When Hg substituting for Zn in BaZnIn3 (space group I4mm) (1 in 5) is calculated with HISS, the density of states within about 0.4 eV of the Fermi level is 0.290 states/eV per atom.